{"compound": "monoclinic ordered YTa₀.₅Nb₀.₅O₄", "space_group": "C2, no. 5", "system": "neutral missing Y atom (VY) (site 1 of 2), periodic cell with 24 atoms", "method": "SCAN", "net spin moment of the cell [μB]": 3, "largest spin moment on one atom [μB]": 0.599}
{"compound": "trigonal ordered Cd₀.₅Mg₀.₅S", "space_group": "P3m1, no. 156", "system": "Ga substituting for Cd (GaCd), 1/9 substitution", "method": "DFT-PBE", "remark": "doubtful", "net spin moment of the cell [μB]": 0.256, "largest spin moment on one atom [μB]": 0.046}
{"compound": "cubic ordered AlSb₀.₇₅P₀.₂₅", "space_group": "P-43m, no. 215", "system": "Ge substituting for Sb (GeSb), 1/12 substitution", "method": "DFT-PBE", "remark": "doubtful", "net spin moment of the cell [μB]": 0.198, "largest spin moment on one atom [μB]": 0.025}
{"compound": "rhombohedral YInScAlO₆", "space_group": "R3, no. 146", "system": "Si substituting for Al (SiAl), 1/4 substitution", "method": "DFT-r2SCAN", "remark": "doubtful", "net spin moment of the cell [μB]": 0.407, "largest spin moment on one atom [μB]": 0.016}
{"compound": "trigonal TaWSSe₃", "space_group": "P3m1, no. 156", "system": "Fe substituting for W (FeW), 1/4 substitution", "method": "DFT-HSE06", "net spin moment of the cell [μB]": 3.972, "largest spin moment on one atom [μB]": 3.557}
{"compound": "CsAuBr₃ perovskite", "space_group": "I4/mmm, no. 139", "system": "neutral missing Au atom (VAu) (4-fold site), periodic cell with 30 atoms", "method": "DFT-PBE", "net spin moment of the cell [μB]": 1, "largest spin moment on one atom [μB]": 0.233}
{"compound": "tetragonal InPS₄", "space_group": "I-4, no. 82", "system": "Cd substituting for In (CdIn), 1/5 substitution", "method": "LAK", "remark": "doubtful: the moment doesn't fit the electron count, so bands are partly filled on this k-mesh", "net spin moment of the cell [μB]": 0.637, "largest spin moment on one atom [μB]": 0.046}
{"compound": "hexagonal MoSeTe", "space_group": "P-6m2, no. 187", "system": "neutral Se-on-Mo antisite defect (SeMo) (next to 6 Te), periodic cell with 24 atoms", "method": "rev-vdW-DF2", "remark": "doubtful: the moment doesn't fit the electron count, so bands are partly filled on this k-mesh", "net spin moment of the cell [μB]": 0.668, "largest spin moment on one atom [μB]": 0.344}
{"compound": "PbSi2N4", "space_group": "I-42d", "system": "Al substituting for Pb, 1 in 4", "method": "DFT-PBE", "net spin moment of the cell [μB]": 1.001, "largest spin moment on one atom [μB]": 0.061}
{"compound": "Al5GaN4P2", "space_group": "P31m", "system": "Pb substituting for Al (3-fold site), 20% Pb", "method": "DFT-r2SCAN", "remark": "doubtful", "net spin moment of the cell [μB]": 0.500, "largest spin moment on one atom [μB]": 0.054}
{"compound": "W4SSe7", "space_group": "P3m1", "system": "Fe substituting for W (site 1 of 4), 1 in 12", "method": "DFT (LDA)", "remark": "doubtful", "net spin moment of the cell [μB]": 2, "largest spin moment on one atom [μB]": 1.385}
{"compound": "hexagonal ordered KBeAs₀.₅P₀.₅", "space_group": "P-6m2, no. 187", "system": "neutral Be-on-As antisite defect (BeAs), periodic cell with 24 atoms", "method": "DFT-PBEsol", "remark": "doubtful: the moment doesn't fit the electron count, so bands are partly filled on this k-mesh", "net spin moment of the cell [μB]": 0.785, "largest spin moment on one atom [μB]": 0.064}